Computed values

Task: estimate the r²SCAN result for a Zn atom (neighbours O at 1.92, 1.95 and 1.97 Å; H at 1.71 Å; nearest metal In at 2.90 Å; 1.71 Å from the defect) at interstitial H (charge -1; as H on metal; nearest metals Zn at 1.7 Å, In at 1.9 Å, Ga at 2.9 Å, In at 3.1 Å and Ga at 3.5 Å) in amorphous InGaZnO₄ quenched at 270 K/ps (remark: such values missed their lab check; a learned potential made the glass; usually not the lowest form at this charge; includes a lasting rearrangement of the glass).
Answer: ⁶⁷Zn NMR quadrupolar coupling parameter C_Q 14.6 MHz and η (EFG) 0.51

Task: estimate the TASK on r²SCAN+rVV10 geometries result for a shorted metal-ferroelectric-metal structure of Pca2_1 HfO₂(001) with B-terminated ZrB₂(0001) as top and bottom electrodes (single-domain slab with 8 cation planes, ZrB₂ in the AlB₂ structure strained to fit it, atomically abrupt interfaces, polarization measured from the cubic fluorite structure) (remark: the same calculation in HSE06 missed its lab check).
Answer: conduction-band offset from the electrode Fermi level (P away from the interface) 2.97 eV, n-type Schottky barrier with polarisation pointing towards the interface 3.80 eV, hole barrier Φh at the interface with negative bound polarization charge 2.98 eV and hole barrier height for polarization directed toward the interface 2.15 eV

Q: What does r²SCAN with HSE06 band edges give for silicon replacing zirconium in HZO (P2₁) (atomically ordered alloy) (remark: a charge may not be stable; the host's gap may be too narrow)?
A: The (-/2-) double acceptor level above the valence band is 4.96 eV and the (-/2-) double acceptor level below the conduction band is 0.75 eV.

Q: What does r²SCAN+rVV10 give for wurtzite AlN with Ga on 12.5% of the cation sites and La on 12.5% of the cation sites (stress-free, one quasi-random Al36Ga6La6N48 cell)?
A: The cell volume normalized per cation site is 23.13 Å³, the lattice parameter ratio c/a is 1.605 and the mean dimensionless internal parameter, u is 0.3816.

Task: estimate the r²SCAN+rVV10 on rev-vdW-DF2 geometries result for an ordered monolayer of the sulfonic acid C18H38O3S (R-SO3H → RSO3* + H*, R = octadecyl, H* on a surface anion) on bare monoclinic HfO2(001) (remark: this kind of calculation missed its lab check; at one density or more, includes a rearrangement of the surface).
Answer: more stable of the coverages 2.53 and 3.79 by energy per molecule 2.53 molecules/nm²

Q: What does PW6B95-D3(BJ)//ωB97X-D3(BJ) give for the reactant complex of the gas-phase reaction Ru(chd)(CO)2 + SiH(OSiH3)3 → RuH(Si(OSiH3)3)(chd)(CO)2 (singlet; second reactant: a molecular model of a hydride; surface modeled: silica; chd: 1,3-cyclohexadiene) (remark: not checked against measurements)?
A: The enthalpy minus the summed enthalpies of the isolated reactants, all at 298 K is -60.7 kJ/mol.

Q: What does ωB97M-V//ωB97X-D3(BJ) give for the gas-phase dissociation SnH2(NHMe2)⁺ → SnH(NHMe2)⁺ + H (remark: not checked against measurements)?
A: The ΔE_diss(0 K) is 1.60 eV.

Task: estimate the LDA result for perovskite (SrTiO₃)_4 containing 1 substitutional Ba at Sr positions ((110) film at -2% biaxial strain, space group Pmm2) (remark: not checked against measurements; for one orientation of the dopants).
Answer: strain energy referenced to the fully relaxed, stress-free cell 54.9 meV per formula unit and mean in-plane stress σ∥ (tension positive) -7.9 GPa